Simulation summary

formula; space group; case; theory; remark; result
EtOH adsorbed on Ge(110), with one H on each top Ge atom; -; adsorbed without dissociation, 0.74/nm²; HSE06-D3//r2SCAN+rVV10; not checked against measurements; adsorption energy (negative if bound) -0.26 eV
wurtzite ZnO(10-10) with a hydroxylated surface: terminal OH 3.0 nm⁻², bridging OH 3.0 nm⁻², H2O 3.0 nm⁻²; -; reaction O-H* + SiH2(NEt2)2 → O-SiH2(NEt2)* + HNEt2 (first ligand exchange), surface supercell of 1.34 nm²; r2SCAN+rVV10; "not checked against measurements; the by-product is still bonded"; "reaction energy ΔE, separated reactants → adsorbed products (before desorption) -0.73 eV; desorption energy of the gaseous product 0.89 eV"
Mo3Al; Pm-3n, no. 223; Bi diffusing by the vacancy mechanism, occupying the Mo lattice site, associated with a missing Mo atom; RPBE on r2SCAN geometries; "not checked against measurements; an upper bound; activation energies built on it missed their lab check"; "barrier to long-range 3D migration 4.13 eV; highest transition-state energy among the impurity hops, referenced to the ground-state impurity–vacancy complex 3.16 eV"
one Nb atom on free-standing graphene with a divacancy whose 4 rim atoms are replaced by N and O in turn; -; -; RPBE on r2SCAN+rVV10 geometries; the same calculation in r2SCAN+rVV10 missed its lab check; "Eb at the lowest-energy site, relative to the free atom (positive = bound) 5.73 eV; energy at the penetration transition state, referenced to the free atom -2.79 eV; energy of the lowest-energy site referenced to the adatom on the pristine sheet -5.01 eV; transition-state energy for passing through the sheet, relative to an adatom on the pristine sheet -2.06 eV"
the reaction Al(C2H5)2* + CuI* → Al(C2H5)2I* + Cu* on Al/Cu-terminated η2-CuAl(001) (axes b < c < a); -; -; optB88-vdW//rev-vdW-DF2; this method puts whole depositions too far uphill; reaction energy with each species adsorbed separately 0.18 eV
alpha-quartz GeO2; -; B atom occupying a Ge lattice site, total magnetization (μB): 1 for q = 0, 0 for q = -1; DD-r2SCAN; "one vibration describes it poorly; such values missed their lab check"; "Huang–Rhys factor S for relaxation in charge state 0 from the geometry of charge state -1 66; effective vibrational energy ħΩ of the charge 0 state along the 0/-1 configuration coordinate 21 meV; Huang–Rhys factor S for relaxation in charge state -1 from the geometry of charge state 0 41; effective vibrational energy ħΩ of the charge -1 state along the 0/-1 configuration coordinate 54 meV; photoluminescence linewidth at 0 K for recombination of a conduction-band electron with the defect in charge state 0 0.46 eV"
low-density a-SiO2; -; reaction Si-O + H2 → Si-H + H-O of one molecule with one Si-O bond, at a typical Si–O–Si linkage of 129°, breaking bond 1.62 Å, target Si bonded to 4 O, leaving O to 2 Si; PBE0-D3(BJ) on r2SCAN+rVV10 geometries; the glass is a bond-switching model; "calculated electronic gap of the cell at k = 0 before the gas molecule enters 8.21 eV; calculated Eg (supercell, Γ, pre-reaction complex) 8.26 eV; calculated Γ-point band gap of the cell at the transition state 7.30 eV; calculated Γ-point band gap of the product supercell 8.07 eV"
HfAl2O5 in the amorphous state; -; one Kr atom, at one cell's bottleneck, in a ring of 4 Al, 1 Hf and 5 O atoms, centred 1 Å from the nearest atom of the undisturbed glass, closest contact Kr to O 2.55 Å; PBE0-D3(BJ) on r2SCAN+rVV10 geometries; "not checked against measurements; a learned potential made the glass; bonds of the glass change; one of the path's saddles is unconfirmed, so the barrier may be too low; a lower path may be missing"; gas permeation barrier, taken as the maximum insertion energy along the easiest path through the glass with respect to the free gas 6.44 eV
amorphous phase of In-Ga-Zn-O with 1:3:6 cation stoichiometry; -; "Ga atom (bonded to 5 O; 3.42 Å from the defect) at an O vacancy holding two H (charge 0; as two H on metals; the missing O was bonded to 4 Zn; nearest metals Zn at 1.8 Å, Zn at 2.1 Å, Zn at 2.4 Å, Zn at 2.8 Å and Ga at 3.4 Å)"; r²SCAN; "such values missed their lab check; a learned potential made the glass"; "C_Q (e²qQ/h) of ⁷¹Ga -7.9 MHz; asymmetry parameter η of the electric field gradient tensor 0.89"
zinc-blende GaAs; F-43m, no. 216; defect pair of an As monovacancy and a Ga antisite on the As site, spin-polarized, total moment 1 μB at charge state 0 and 0 μB at charge state -1, not the lowest-energy structure but a metastable one at charge state -1; r²SCAN; -; "mass-weighted atomic displacement between the relaxed 0 and -1 charge states 2.92 amu^½ Å; largest shift in atomic position between the relaxed 0 and -1 charge states 0.16 Å"
monoclinic (P21/c) HfO2 with Ca on 6.25% of the cation sites and compensating vacancies on 3.12% of the O sites; -; clamped to the polar phase's (001) plane at +2% biaxial strain, in its own lowest orientation, one quasi-random Hf30Ca2O62 cell; DFT-LDA; not checked against measurements; ΔE vs. polar Pca21 film -63.4 meV per formula unit
wurtzite GaN; -; defect pair of a Si atom occupying a Ga lattice site and a Ca atom occupying a Ga lattice site, total magnetization (μB): 1 for q = +1, 0 for q = 0; r²SCAN; "one charge would lose its carrier to a band; this method missed its lab check"; "(0/+) defect level above the top of the valence band -0.12 eV; (0/+) defect level below the bottom of the conduction band 2.48 eV"